DFT results

GaS (#166), Ge_Ga, doped at 1 in 14, biaxially strained by +2.4% in the (0001) plane / PET-OMAD-S+D3(BJ) (machine-learned potential) / ΔE_sub 1.21 eV